Calculated properties

CCSD(T)//ωB97X-D3(BJ) gives the gas-phase dissociation SnI → Sn + I (remark: not checked against measurements; an atom's spin-orbit lowering may be too small) a bond dissociation energy at 0 K of 2.67 eV.

HISS gives a Si dangling bond (backed by two O and one Si) near the interface of SiO2 on Si(001) (model 2) (0.9 Å into the amorphous SiO2 from interface 1, total charge 0, reaction: Si-H → H in one of that atom's back bonds) (remark: one path at one site in one model; the bonds that change differ from those named; the same calculation in HSE06 missed its lab check) a reaction energy (final less initial state) of 1.29 eV.

r2SCAN meta-GGA gives Ti-doped polar orthorhombic Hf0.5Zr0.5O2 (Pca2₁) with Ti on 6.25% of cation sites (coherently strained (001) film, 0% biaxial, disorder represented by one Hf15Zr15Ti2O64 quasirandom cell, single ferroelectric domain, 1-axis long, 3-axis parallel to the fluorite-referenced polarization) (remark: not checked against measurements) a piezoelectric constant d33,f of a clamped film (along its normal) of -4.98 pm/V.

transition-state theory on r2SCAN+rVV10 gives the reaction [C2H3O2]* + Ru(EtCp)2 → EtCp* + [C2H3O2]Ru(EtCp)* (Ru(EtCp)2 = bis(ethylcyclopentadienyl)ruthenium) at a full inhibitor layer of acetic acid (bound by AcOH + OH* → C2H3O2* + H2O; 5.4 per nm²) on OH-terminated amorphous Al2O3 (7.2 OH nm⁻²) (in-plane cell area 1.11 nm², pressure of the gas 10 Pa) (remark: not checked against measurements; crowded by its periodic images; from a constrained structure, not a true saddle; one patch of a glass that a learned potential made; the reference layer relaxed to a lower form; the slab has a lower form; with estimated vibrations) a Arrhenius activation energy of the reaction from the adsorbed state (250 °C) of 5.13 eV, a log10 of the prefactor of the reaction from the adsorbed state in s⁻¹ (250 °C) of 11.9 and a log10 of the rate constant of the reaction from the adsorbed state in s⁻¹ (250 °C) of -37.6.

r2SCAN+rVV10 predicts that HNMe2 adsorbed on bare α-quartz SiO2(0001), closed by siloxane bridges (molecular adsorbate, areal density 0.70 nm⁻²) has a net Bader charge on the adsorbate of 0.00 e and a vacuum level shift on adsorption of 0.14 eV.

PBE0-D3(BJ) predicts that the gas-phase reaction MoCl5(NHMe) → MoCl5 + NHMe (remark: not checked against measurements) has a bond dissociation enthalpy at 298 K of 138.4 kJ/mol and a reaction entropy at 298 K and 1 bar of 173 J/(mol K).

r2SCAN meta-GGA predicts that carbon incorporated on the nitrogen sublattice next to boron incorporated on the silicon sublattice in beta-Si3N4 (P6_3/m) (charge +2, on the N site with 3 Si at 1.73 Å, atom: B with 3 N at 1.46 to 1.52 Å, part of the defect) has a Bader charge of B (ground state) of 2.22 e.

r2SCAN+rVV10 gives GaN (wurtzite), Mg content 16.7% and Ti content 16.7% of cation sites ((0001) thin film under 0% biaxial strain, one quasirandom Ga32Mg8Ti8N48 supercell, monodomain state) (remark: this method missed its lab check) a piezoelectric constant d33,f of a clamped film (along its normal) of 3.96 pm/V.

PBE0-D3(BJ) predicts that the gas-phase reaction [InH2(OMe)]2 → 2 InH2(OMe) (remark: not checked against measurements) has a dissociation enthalpy at 298 K of 196.6 kJ/mol and a reaction entropy at 298 K and 1 bar of 184 J/(mol K).

RPBE//rev-vdW-DF2 predicts that the conversion of adsorbed CH3CHC(O)CHCHC and adsorbed oxygen into adsorbed CH2CHC(O)CHCHC and adsorbed OH on Rh(211) has an activation barrier from the separately adsorbed reactants of 1.50 eV.

HSE06 on r2SCAN+rVV10 geometries predicts that Sr-doped polar orthorhombic HfO2 (Pca2₁) with Sr on 3.12% of cation sites and charge-compensating vacancies on 1.56% of O sites (on a (111) polar-phase template at +3% epitaxial strain, in its own energetically favored orientation, one Hf31SrO63 quasirandom configuration) (remark: not checked against measurements) has a calculated band gap (counting any defect levels) of 5.34 eV.

r2SCAN + T-matrix and Boltzmann transport predicts that beryllium incorporated on the magnesium sublattice in MgO (Fm-3m) (charge state 0, optimized geometry with off-center Be, 1E20 defects/cc) (remark: this method missed its lab check) has a mean phonon-defect scattering rate (2 THz) of 0.45 ns⁻¹, a mean phonon-defect scattering rate (3 THz) of 2.3 ns⁻¹, a mean phonon-defect scattering rate (4 THz) of 7.7 ns⁻¹, a mean phonon-defect scattering rate (6 THz) of 71 ns⁻¹, a mean phonon-defect scattering rate (8 THz) of 98 ns⁻¹ and a mean phonon-defect scattering rate (12 THz) of 120 ns⁻¹.

r2SCAN meta-GGA predicts that an O atom (neighbours Ga at 1.91 Å (which has 5 O), In at 2.22 Å (5 O), In at 2.24 Å (5 O), In at 2.26 Å (5 O); 2.45 Å from the defect) at an O vacancy holding one H (charge +1; as H on metal; the missing O was bonded to 3 In and 1 Ga; nearest metals Ga at 1.9 Å, In at 2.5 Å, In at 2.5 Å, In at 2.6 Å and Ga at 3.3 Å) in underdense amorphous InGaZnO4 of density 5.53 g/cm³ (remark: such values missed their lab check; a learned potential made the glass; the sign means little, as η is near 1) has a quadrupole coupling C_Q of ¹⁷O of 1.05 MHz and a field-gradient asymmetry η of 0.89.

r2SCAN + T-matrix and Boltzmann transport gives a manganese interstitial in C (Fd-3m) (+1 charge state, 1 × 10²⁰ defects per cm³, excluding phonon scattering by free carriers) (remark: this method missed its lab check on dopants that give free carriers; rough, as a distortion around the defect is nearly unstable) a mean phonon-defect scattering rate (4 THz) of 23 ns⁻¹, a mean phonon-defect scattering rate (6 THz) of 860 ns⁻¹, a mean phonon-defect scattering rate (8 THz) of 290 ns⁻¹, a mean phonon-defect scattering rate (12 THz) of 230 ns⁻¹, a mean phonon-defect scattering rate (16 THz) of 210 ns⁻¹ and a mean phonon-defect scattering rate (24 THz) of 190 ns⁻¹.

ωB97M(2)//PBE0-D3(BJ) predicts that the gas-phase reaction BMe2(OEt) → BHMe2 + MeCHO (remark: not checked against measurements) has an activation enthalpy at 298 K (one step) of 222.2 kJ/mol.

PBE0-D3(BJ) predicts that gaseous CoI2 (remark: spin-orbit coupling is treated only roughly) has a dipole moment of 0.00 D, a HOMO energy of -7.90 eV, a calculated HOMO-LUMO gap of 4.06 eV, a zero-point energy of 3.6 kJ/mol and a standard entropy at 298 K of 321 J/(mol K).

ωB97M-V/SMD//B3LYP-D4 with no outer waters predicts that aqueous-phase [In(C2H3N3)(OH)(H2O)4]2+ (octahedral, singlet, ligand bound by 1 ring N, protonated at ring N; ligand, in any protonation state: 1,2,3-triazole) has an intrinsic atomic orbital charge on In of 1.63 e, an intrinsic atomic orbital charge on the 1,2,3-triazole ligand of 0.29 e, a mean intrinsic atomic orbital charge per water ligand of 0.17 e, an intrinsic atomic orbital charge on the hydroxide ligand of -0.61 e and an intrinsic atomic orbital charge on the most positive H of 0.442 e.

ωB97M-V without VV10//ωB97X-D3(BJ) gives gaseous SbMe (name: methylantimony) (remark: not checked against measurements) a mean static electronic polarizability of 8.83 Å³.

DFT (PBEsol) predicts that K (Cmcm) (relaxed using the r2SCAN functional, a the shortest axis and c the longest) (remark: in the main functional it relaxed into a higher symmetry) has a ballistic conductance per area (across the (001) plane) of 0.325 ×10¹⁵ S/m², a ballistic conductance per area (across the (100) plane) of 0.327 ×10¹⁵ S/m², a ballistic conductance per area (across the (010) plane) of 0.326 ×10¹⁵ S/m², a ballistic conductance per area (across the (110) plane) of 0.326 ×10¹⁵ S/m², a ballistic conductance per area (across the (101) plane) of 0.327 ×10¹⁵ S/m² and a ballistic conductance per area (across the (011) plane) of 0.326 ×10¹⁵ S/m².

r2SCAN+rVV10 predicts that Sn-doped polar orthorhombic ZrO2 (Pca2₁) with Sn on 12.5% of cation sites (fully relaxed, one Zr28Sn4O64 special quasirandom structure (SQS), single-domain, x_1 along the long axis and x_3 along P, with P referenced to fluorite) has a clamped-ion piezoelectric constant e33 of 0.61 C/m², an internal-strain part of the piezoelectric constant e33 of -3.22 C/m² and a clamped-ion elastic constant C33 of 424 GPa.

HSE06 on r2SCAN geometries gives an O atom (bonded to 1 In, 1 Ga and 1 Zn; 1.83 Å from the defect) at interstitial H (charge -1; as a hydroxyl; nearest metals Ga at 2.5 Å, Zn at 2.5 Å, Ga at 2.6 Å, In at 3.0 Å and Zn at 3.4 Å) in amorphous multicomponent oxide with In, Ga and Zn cations in a mole ratio of 1:3:2 (remark: such values missed their lab check; a learned potential made the glass; metals trap two of the electrons, and in HSE06 such forms are almost never as stable as charge +1) a quadrupole coupling C_Q of ¹⁷O of 3.93 MHz.

harmonic transition-state theory on rev-vdW-DF2 gives loss of one H atom from adsorbed CHCC to the surface, forming CCC* and H*, on Al-terminated CuAl2(001) (θ phase) (remark: this method missed its lab check on barriers; the surface itself rearranges) a log10 of the forward rate constant in s⁻¹ (200 °C) of -5.8, a log10 of the forward rate constant in s⁻¹ (300 °C) of -2.5, a log10 of the forward rate constant in s⁻¹ (400 °C) of -0.1 and a log10 of the backward rate constant in s⁻¹ (300 °C, per site at unit coverages) of 4.7.

HSE06 hybrid DFT predicts that interstitial H in monoclinic HfO2 (P21/c) (in its lowest form at each charge) (remark: not checked against measurements) has a lowest principal value of the elastic dipole (positive if it expands the crystal) (charge +1, Fermi level at the valence band top) of -1.6 eV, a middle principal value of the elastic dipole (positive if it expands the crystal) (charge +1, Fermi level at the valence band top) of 1.4 eV and a highest principal value of the elastic dipole (positive if it expands the crystal) (charge +1, Fermi level at the valence band top) of 5.5 eV.

r2SCAN+rVV10 gives free-standing h-BN monolayer with an Sc adatom a most stable charge with Fermi level in mid gap of 0.00 e.

RPBE-D3(0) on r2SCAN+rVV10 geometries predicts that one He atom on free-standing monolayer 1H-MoS2 with two neighbouring S vacancies in the upper face (remark: r2SCAN+rVV10 missed its lab check on the few such cases measured; partly strain, at r2SCAN+rVV10's lattice constant) has an energy relative to the free gas (at the transition state for passing through) of 5.22 eV and a barrier to pass through the sheet from its physisorption well on the upper side of 5.25 eV.

r2SCAN + Boltzmann transport with a constant mean free path predicts that LiRh2Ge (Fm-3m) (r2SCAN lattice parameters and atomic positions) (remark: not checked against measurements) has a transverse orbital magnetoresistance Δρ/ρ (averaged over three axes, with field times mean free path at 100 T nm) of 0.30 %, a transverse orbital magnetoresistance Δρ/ρ (averaged over three axes, with field times mean free path at 1000 T nm) of 15 %, a longitudinal orbital magnetoresistance Δρ/ρ (averaged over three axes, with field times mean free path at 100 T nm) of 0.084 % and a longitudinal orbital magnetoresistance Δρ/ρ (averaged over three axes, with field times mean free path at 1000 T nm) of 2.3 %.

r2SCAN meta-GGA predicts that an O atom (bonded to 1 In and 2 Ga; 1.92 Å from the defect) at interstitial H (charge -1; as a hydroxyl; nearest metals Ga at 2.5 Å, In at 2.6 Å, Ga at 2.6 Å, In at 2.8 Å and Ga at 2.9 Å) in amorphous In-Ga oxide (In:Ga = 1:2) (remark: such values missed their lab check; a learned potential made the glass; metals trap two of the electrons, and in HSE06 such forms are almost never as stable as charge +1; includes a lasting rearrangement of the glass) has a quadrupole coupling C_Q of ¹⁷O of 4.51 MHz and a field-gradient asymmetry η of 0.72.

HSE06 hybrid DFT gives interstitial H near the interface of amorphous SiO2 on amorphous InGaZnO4 (model 2) (4.0 Å into the amorphous SiO2 from interface 2, bonded to 1 O at charge +1, bonded to 1 Si at charge -1) (remark: one site in one model; this method missed its lab check) an isotropic H-1 hyperfine coupling of the atom with the most spin (charge state 0) of 1459.4 MHz.

HSE06-D3(BJ)//r2SCAN+rVV10 gives the reaction PH3(g) → PH2* + H* (dissociative adsorption) at two bonded surface atoms (bare Si and bare Si) on otherwise H-covered Si(110) (1.25 nm² cell) (remark: r2SCAN+rVV10 missed its lab check on barriers) an activation barrier (from the adsorbed state) of 0.67 eV, a transition-state energy (relative to the separated reactants) of -0.57 eV and a reverse barrier of 1.93 eV.

r2SCAN+rVV10//rev-vdW-DF2 predicts that the reaction MoO2(NH2)Cl2* + H* → MoO2(NH2)Cl* + HCl* on Mo/N-terminated β-Mo2N(001) (remark: this method puts whole depositions too far uphill) has a reaction energy (each species adsorbed separately) of 0.90 eV.

r2SCAN+rVV10 predicts that AlN (wurtzite), In content 4.17% and Gd content 4.17% of cation sites (0 GPa, Al44In2Gd2N48 quasirandom supercell, single configuration) has a static permittivity perpendicular to c (at fixed strain) of 8.32 and a static permittivity along c (at fixed strain) of 9.83.

r2SCAN+rVV10 predicts that the reaction Hf(NMe2)4 → Hf(NMe2)3* + NMe2* (Hf(NMe2)4 = tetrakis(dimethylamido)hafnium) at a full inhibitor layer of hexanethiol (bound by HexSH → C6H13S* + ½ H2; 6.1 per nm²) on clean W(110) surface (supercell area of 1.48 nm²) (remark: not checked against measurements; from a constrained structure, not a true saddle; the inhibitors move aside, over an unknown barrier) has a transition-state energy (relative to the separated reactants) of 12.08 eV, an activation barrier (from the adsorbed state) of 12.52 eV and a shift of the transition-state energy by the inhibitor (inhibited less uninhibited surface, each at its best site) of 15.67 eV.